Simulation summary

At the r2SCAN on r2SCAN+rVV10 geometries level, intact adsorbed BH3 on Ru(0001) fully covered with fcc-site H (at a coverage of 0.99/nm²) (remark: a bond of the surface opens) shows a work function after adsorption of 4.75 eV.
According to r2SCAN on r2SCAN+rVV10 geometries, reacted AlMeCl2 (split into AlCl2 (on Co) and CH3 (on Si)) on clean Si-Co-Si trilayer-terminated CoSi2(111) (at a coverage of 0.91/nm²) (remark: other products may be lower) has a work function after adsorption of 5.59 eV.
At the r2SCAN on r2SCAN+rVV10 geometries level, reacted SiMe2Cl2 (split into C2H6ClSi (on Ti) and Cl (on Ti)) on bare TiN(100) surface (at a coverage of 0.86/nm²) (remark: other products may be lower) shows a work function after adsorption of 3.94 eV.
At the r2SCAN on r2SCAN+rVV10 geometries level, intact adsorbed N2O on pristine copper (100) substrate (at a coverage of 0.99/nm²) (remark: at best metastable, as a reacted form is lower) shows a work function after adsorption of 5.07 eV.
According to r2SCAN on r2SCAN+rVV10 geometries, intact adsorbed Sn(NMe2)4 on pristine tungsten (110) substrate (at a coverage of 0.88/nm²) (remark: at best metastable, as a reacted form is lower) has a work function after adsorption of 3.91 eV.